LaOs3Si2 [P6/mmm] / PET-OMat-S (machine-learned potential) / mean atomic volume: 17 Å^3/atom
ScGa2PO7 [Cm], under uniaxial strain of +1.5% in the [010] direction / PET-OMat-S (machine-learned potential) / mean atomic volume: 12 Å^3/atom